We ran r²SCAN on triclinic Co₂Fe₂As₃S₅ (P1) and found that its ρ is 5.96 g/cc, its ΔE vs. competing phases is 76 meV atom⁻¹ and its E_coh is 3.91 eV/atom.
When tetragonal Y₂CdGe₂ (P4/mbm) is calculated with r²SCAN, the ρ is 6.46 g/cc, the ΔE vs. competing phases is -37 meV atom⁻¹, the E_coh is 4.23 eV/atom and the DOS(EF) is 0.28 per eV per atom.
In experiments on BiCl3 (Pna21), the density is 4.75 g/cm³ (given as specific gravity). We ran r2SCAN+D4 on orthorhombic BiCl₃ (Pnma) and found that its ρ is 4.92 g/cc and its ΔE vs. competing phases is -259 meV atom⁻¹.
We ran r²SCAN on monoclinic PbCu₂O₂ (C2/c) and found that its ρ is 8.09 g/cc, its ΔE vs. competing phases is 9 meV atom⁻¹ and its E_coh is 4.05 eV/atom.
When monoclinic CsCoO₂ (P2₁) is calculated with r2SCAN+U, the ρ is 5.15 g/cc and the ΔE vs. competing phases is 22 meV atom⁻¹.
We ran PBE+D3 on SbCl5 (P63/mmc) and found that its ρ is 2.61 g/cc.
We ran r2SCAN+rVV10 on cubic YKrCl₃ (Pm3̄m) and found that its ρ is 3.16 g/cc, its ΔE vs. competing phases is 58 meV atom⁻¹ and its E_coh is 3.78 eV/atom.
When monoclinic KLaBiFeO₆ (C2/m) is calculated with r2SCAN+U, the ρ is 6.71 g/cc and the ΔE vs. competing phases is 23 meV atom⁻¹.
We ran r2SCAN+rVV10 on monoclinic RbFe₂TaS₄ (Cm) and found that its ρ is 3.81 g/cc, its ΔE vs. competing phases is 121 meV atom⁻¹ and its E_coh is 4.82 eV/atom.
When monoclinic TlHgSeS (C2) is calculated with r2SCAN+rVV10, the ρ is 7.55 g/cc, the ΔE vs. competing phases is 35 meV atom⁻¹ and the E_coh is 2.49 eV/atom.
Experiment gives SiC (P63mc) a density of 3.2 g/cm³ (4H). Experiment gives SiC (zinc blende, F-43m) a cohesive energy of 1185 kJ/mol. When 4H-SiC is calculated with PBE, the ρ is 3.17 g/cc, the ΔE vs. competing phases is -204 meV atom⁻¹ and the E_coh is 6.41 eV/atom.
When trigonal Cs₂TaVBr₆ (P3̄m1) is calculated with r2SCAN+U+rVV10, the ρ is 5.27 g/cc and the ΔE vs. competing phases is 161 meV atom⁻¹.
We ran r²SCAN on orthorhombic SrCaFe₄As₄ (Cmmm) and found that its ρ is 5.60 g/cc, its ΔE vs. competing phases is 4 meV atom⁻¹, its E_coh is 4.01 eV/atom and its DOS(EF) is 0.10 per eV per atom.
We ran r2SCAN+U on cubic CrWF₆ (Fm3̄m) and found that its ρ is 4.66 g/cc and its ΔE vs. competing phases is 36 meV atom⁻¹.
When monoclinic Y₅Fe₂O₁₂ (C2/m) is calculated with PBE+U, the ρ is 5.12 g/cc.
We ran r2SCAN+rVV10 on rhombohedral La₂GeBr₂ (R3̄m) and found that its ρ is 5.07 g/cc, its ΔE vs. competing phases is -5 meV atom⁻¹ and its E_coh is 4.83 eV/atom.
We ran r²SCAN on monoclinic RbLiSi₂O₅ (P2₁) and found that its ρ is 3.11 g/cc, its ΔE vs. competing phases is -20 meV atom⁻¹ and its E_coh is 5.68 eV/atom.
We ran r²SCAN on SrZnO2 (Pnma) and found that its ρ is 5.59 g/cc, its ΔE vs. competing phases is -13 meV atom⁻¹ and its E_coh is 4.56 eV/atom.
We ran r²SCAN on Cu2GaAlS4 (I-4) and found that its ρ is 3.96 g/cc, its ΔE vs. competing phases is 1 meV atom⁻¹ and its E_coh is 4.10 eV/atom.
When tetragonal Ti₄VAlTe₂ (I4/mcm) is calculated with r²SCAN, the ρ is 6.30 g/cc, the ΔE vs. competing phases is 73 meV atom⁻¹, the E_coh is 4.43 eV/atom and the DOS(EF) is 0.99 per eV per atom.
Measurements on ThOTe (P4/nmm) find a density of 9.72 g/cm³ (PbFCl type, X-ray density, X-ray diffraction). We ran r2SCAN+D4 on ThOTe (P4/nmm) and found that its ρ is 9.53 g/cc and its ΔE vs. competing phases is -91 meV atom⁻¹.
Measurements on U2N3 (P-3m1) find a density of 12.24 g/cm³ (β, hexagonal, theoretical (full) density). We ran r²SCAN on β-U₂N₃ and found that its ρ is 12.54 g/cc, its E_coh is 6.70 eV/atom and its DOS(EF) is 0.35 per eV per atom.
When cubic LiNdPb₆ (Fm3̄m) is calculated with r²SCAN, the ρ is 10.01 g/cc, the ΔE vs. competing phases is 12 meV atom⁻¹ and the DOS(EF) is 0.43 per eV per atom.
When orthorhombic NiMo₂O₆ (Pbcn) is calculated with r2SCAN+U, the ρ is 5.86 g/cc and the ΔE vs. competing phases is 27 meV atom⁻¹.
When monoclinic Gd₄Cu₅Zn₃ (Pm) is calculated with PBE, the ρ is 8.27 g/cc, the ΔE vs. competing phases is 2 meV atom⁻¹, the E_coh is 3.28 eV/atom and the DOS(EF) is 0.66 per eV per atom.
When monoclinic Cd₂P₃I (C2/c) is calculated with r2SCAN+D4, the ρ is 5.16 g/cc and the ΔE vs. competing phases is -8 meV atom⁻¹.
When orthorhombic BaLuScO₄ (Cmcm) is calculated with r²SCAN, the ρ is 7.03 g/cc, the ΔE vs. competing phases is 10 meV atom⁻¹ and the E_coh is 6.69 eV/atom.
When monoclinic Li₂MgF₄ (C2/m) is calculated with r2SCAN+U, the ρ is 2.76 g/cc.
We ran PBE on SiTe (Fm-3m) and found that its ρ is 5.29 g/cc, its ΔE vs. competing phases is 260 meV atom⁻¹, its E_coh is 3.27 eV/atom and its DOS(EF) is 0.147 per eV per atom.
When orthorhombic LuB₂C₂ (Pbam) is calculated with PBEsol, the ρ is 7.53 g/cc and the DOS(EF) is 0.17 per eV per atom.
When trigonal ScCr₂N₃ (P3̄m1) is calculated with r2SCAN+rVV10, the ρ is 5.53 g/cc and the E_coh is 5.72 eV/atom.
When SnS2 (P-3m1) is measured, the cohesive energy is 3.49 eV per atom (heats of formation). When SnS2 (berndtite (beta), P-3m1) is measured, the density is 4.46 g/cm³. When 4H-SnS₂ is calculated with r2SCAN+rVV10, the ρ is 4.38 g/cc, the ΔE vs. competing phases is -86 meV atom⁻¹ and the E_coh is 3.73 eV/atom.